formula	case	method	remark	through-thickness electric field in the film (positive along P, negative against it) [MV/cm]
shorted FeCAP made of (001)-oriented Pca21 Hf0.5Zr0.5O2 and Mo(110) electrodes	8 cation planes thick, ordered alloy, bcc Mo strained to fit the film, abrupt single-domain model, polarization counted from cubic fluorite, with Sr in place of all the outermost cations and 1 O removed for each outermost cation at its top interface, polarized toward the top interface	r2SCAN+rVV10	not checked against measurements; the film became distorted at an interface	3.5
shorted FeCAP made of (001)-oriented Pca21 HfO2 and Mo(110) electrodes	8 cation planes thick, bcc Mo strained to fit the film, abrupt single-domain model, polarization counted from cubic fluorite, with 1/2 H added for each outermost cation at its top interface, polarized toward the top interface	TASK on r2SCAN+rVV10 geometries	not checked against measurements	1.9